crystal & case & theory & remark & most stable defect charge state at the valence-band edge of 4H-SiC [e] & stable charge state for EF at the 4H-SiC conduction band minimum [e] \\
\hline
interstitial H near the interface of SiO₂ with the polar 4H-SiC faces, (0001) and (000-1) & 1.2 Å into the amorphous SiO2 from interface 1, the Si face, (0001), of 4H-SiC against SiO2, bonded to 1 C at charge +2, bonded to 1 Si at charge -1 & HISS & one site in one model; shallow levels aren't counted; includes a wider rearrangement of the stack & 2 & -1 \\